First-principles data

[PBEsol] Si: silicon with 3 C and 2 N added, structure 0bda83: energy difference ΔE with respect to the starting configuration = -4.62 eV